- Cu in Fm-3m, Zn-H pair (Zn on Cu's site and interstitial H), 108-site supercell, 2.03 Å apart, sharing 4 host neighbours, H beside 5 Cu: PBEsol on rescaled r2SCAN geometries (remark: not checked against measurements) binding energy (positive for attraction) -0.136 eV
- Al in #225, Ti_Al + H_i defect complex, 108-site supercell: RPBE on rescaled r2SCAN geometries (remark: not checked against measurements) binding energy Eb in the most energetically favorable arrangement identified (positive values indicate attraction) 0.290 eV
- Ru in #194, Ta_Ru + O_i defect complex, 96-site supercell, 2.76 Å apart, sharing 3 host neighbours, O beside 4 Ru: PBEsol on rescaled r2SCAN geometries (remark: not checked against measurements; may not be converged with the k-mesh) binding energy (positive for attraction) 0.001 eV
- Mo in #229, Si_Mo + N_i defect complex, 108-site supercell, 2.72 Å apart, sharing no host neighbours, N beside 5 Mo: PBEsol on rescaled r2SCAN geometries (remark: not checked against measurements; the interaction reaches far, so further shells and periodic images may matter) binding energy (positive for attraction) -0.348 eV